DFT results

Q: What does r2SCAN+D3(BJ) give for AsClSe (No. 12)?
A: The direction-averaged hole mass m_h (harmonic mean) is 0.774 m_0.

Q: What does DFT (r2SCAN) give for a two-dimensional crystal of Mo2S7Se3W3 (No. 8) (number of layers: 2)?
A: The direction-averaged hole mass m_h (harmonic mean) is 1.130 m_0.

Q: What does mBEEF give for InN4PZn2 (No. 31) (remark: doubtful)?
A: The direction-averaged hole mass m_h (harmonic mean) is 0.986 m_0.

Task: estimate the DFT (r2SCAN) result for Cd3MgS3Se (No. 25).
Answer: direction-averaged hole mass m_h (harmonic mean) 0.447 m_0

Task: estimate the rMS-RPBEl result for YSc3Al4O12 (Pm).
Answer: direction-averaged hole mass m_h (harmonic mean) 1.096 m_0

Task: estimate the PBEsol+U result for MoW3Os2Te8 (P1).
Answer: direction-averaged hole mass m_h (harmonic mean) 0.530 m_0

Task: estimate the DFT-LDA result for a two-dimensional crystal of F2O6P2Ti (No. 164) (thickness 1 layer).
Answer: direction-averaged hole mass m_h (harmonic mean) 1.238 m_0

Q: What does DFT (r2SCAN) give for Sr2Y2O5 (C2/m) (remark: doubtful)?
A: The direction-averaged hole mass m_h (harmonic mean) is 1.351 m_0.

Q: What does DFT (PBEsol) give for HfMo4O16Zr (No. 6)?
A: The direction-averaged hole mass m_h (harmonic mean) is 2.800 m_0 and the mixing energy relative to ZrMo2O8 and HfMo2O8 in the Pmn21 structure is 0.006 meV/atom.

Task: estimate the HLE17 result for AsRhZr (No. 216).
Answer: direction-averaged hole mass m_h (harmonic mean) 0.345 m_0

Q: What does DFT (PBEsol) give for Br4Cl2Rb2Ti (No. 139) (remark: doubtful)?
A: The direction-averaged hole mass m_h (harmonic mean) is 0.998 m_0.

Task: estimate the DFT (PBEsol) result for CsYMnBr6 (P312) (remark: doubtful).
Answer: direction-averaged hole mass m_h (harmonic mean) 3.970 m_0

Task: estimate the DFT (PBEsol) result for AsIn3P2 (No. 9) (remark: doubtful: the gap is so narrow that the bands may be inverted).
Answer: direction-averaged hole mass m_h (harmonic mean) 0.053 m_0

Q: What does WC give for Au4GeMg2S6Se2Si (No. 8)?
A: The direction-averaged hole mass m_h (harmonic mean) is 0.481 m_0.

Task: estimate the r2SCAN+D3(BJ) result for HfO8SiTi2 (No. 35).
Answer: direction-averaged hole mass m_h (harmonic mean) 2.158 m_0

Q: What does r2SCAN+rVV10+SOC give for H6IrNaRa (No. 216) (remark: doubtful)?
A: The direction-averaged hole mass m_h (harmonic mean) is 5.799 m_0.

Q: What does rVV10 give for CoI3 (No. 148) (remark: doubtful)?
A: The direction-averaged hole mass m_h (harmonic mean) is 2.785 m_0.

Task: estimate the r2SCAN+SOC result for AgLaSe3Sr (No. 11).
Answer: direction-averaged hole mass m_h (harmonic mean) 0.540 m_0

Task: estimate the r2SCAN+D3(BJ) result for ZnBi2F8 (C2/m).
Answer: direction-averaged hole mass m_h (harmonic mean) 1.425 m_0

Q: What does BEEF-vdW give for HfLi2Na2O4 (No. 12) (remark: doubtful)?
A: The direction-averaged hole mass m_h (harmonic mean) is 1.448 m_0.

Task: estimate the DFT (PBEsol) result for Zr2MoW3O16 (P1) (remark: doubtful).
Answer: direction-averaged hole mass m_h (harmonic mean) 2.192 m_0

Task: estimate the GLLB-SC result for orthorhombic KNbO3 (remark: doubtful).
Answer: direction-averaged hole mass m_h (harmonic mean) 1.965 m_0

Q: What does DFT (PBEsol) give for Ca2O7V2 (No. 12) (remark: doubtful)?
A: The direction-averaged hole mass m_h (harmonic mean) is 3.855 m_0.

Task: estimate the rVV10 result for Cl2O2U (No. 166) (remark: doubtful).
Answer: direction-averaged hole mass m_h (harmonic mean) 2.427 m_0

Task: estimate the DFT (r2SCAN) result for Au3S3SeTa (No. 160).
Answer: direction-averaged hole mass m_h (harmonic mean) 0.583 m_0, polycrystalline shear modulus in the Voigt-Reuss-Hill approximation 18.13 GPa, Hill-averaged Young's modulus 46.61 GPa, mixing energy relative to Au3TaSe4 and Au3TaS4 in the P-43m structure -3.596 meV/atom, Poisson's ratio ν_H in the Hill approximation 0.285 and longitudinal wave speed c_L in a polycrystal 2.853 km/s

Q: What does rVV10 give for a two-dimensional crystal of B2O6U (No. 15) (number of layers: 2) (remark: doubtful)?
A: The direction-averaged hole mass m_h (harmonic mean) is 6.423 m_0.

Q: What does DFT (r2SCAN) give for AsNa5O4Te (No. 129) (remark: doubtful)?
A: The direction-averaged hole mass m_h (harmonic mean) is 1.889 m_0.

Q: What does DFT (PBEsol) give for Bi5O12Sc2Y (No. 1) (remark: doubtful)?
A: The direction-averaged hole mass m_h (harmonic mean) is 1.161 m_0.

Task: estimate the DFT-LDA result for ScBi4SbTe9 (Cm).
Answer: direction-averaged hole mass m_h (harmonic mean) 0.314 m_0

Task: estimate the DFT (r2SCAN) result for Pb4S2SeSn2Te3 (No. 38).
Answer: direction-averaged hole mass m_h (harmonic mean) 0.264 m_0

Q: What does r2SCAN+D3(BJ)-ATM give for As3B5PSb (No. 160)?
A: The direction-averaged hole mass m_h (harmonic mean) is 0.276 m_0.

Task: estimate the DFT-LDA result for AsCaMgSbSr (No. 36).
Answer: direction-averaged hole mass m_h (harmonic mean) 0.508 m_0